First-principles data

C40 tantalum disilicide (space group P6_422, hexagonal) by r²SCAN+rVV10 => atomisation energy per atom 6.48 eV/atom
Nowotny–Juza lithium zinc nitride by LAK => unit-cell parameter a 4.924 Å [experiment: a = 4.877 Å (C1_b, ordered)]